Task: estimate the HSE06 result for SiAsH in R3c, #161.
Answer: theoretical least direct gap 2.84 eV

Task: estimate the r²SCAN result for Ga3Al2SbAs4 in C2.
Answer: volume 24.0 Å³ per atom

Q: What does HSE06 give for Zn$_{2}$SiS$_{4}$ in Fd$\bar{3}$m, #227?
A: The theoretical band gap is 1.77 eV.

Q: What does r²SCAN+rVV10 give for Cs$_{2}$KP$_{7}$ in P1, #1?
A: The theoretical least direct gap is 2.54 eV.

Task: estimate the r²SCAN+U result for CuCr$_{2}$O$_{7}$ in P1, #1.
Answer: net magnetic moment 0.00 μB per atom

Q: What does r²SCAN give for SrCd$_{2}$ in Imma, #74?
A: The net magnetic moment is 0.00 μB per atom.

Q: What does r²SCAN give for V$_{2}$CoB$_{2}$ in P4/mbm, #127?
A: The largest atomic moment is 1.42 μB, the magnetisation is 0.60 T, the size of the spin polarisation at Fermi level is 12 % and the lead of parallel spins over the best other order is 85 meV per magnetic atom.

Q: What does HSE06 give for Tb$_{5}$O$_{4}$(SeO$_{3}$)$_{2}$Cl$_{3}$ in C2/m, #12 (remark: 4f moments left out)?
A: The net magnetic moment is 0.00 μB per atom.

Q: What does r²SCAN give for Fe$_{3}$NiAs$_{2}$ in I$\bar{4}$2d, #122?
A: The net magnetic moment is 1.33 μB per atom.

Q: What does r²SCAN+D4 give for NOCl2 in P21?
A: The density is 1.90 g/cm³.

Task: estimate the r²SCAN result for defect chalcopyrite CdIn$_{2}$Se$_{4}$.
Answer: formation energy -0.74 eV per atom

Task: estimate the r²SCAN+rVV10 result for Ag$_{3}$SCl in R3, #146.
Answer: volume 21.1 Å³ per atom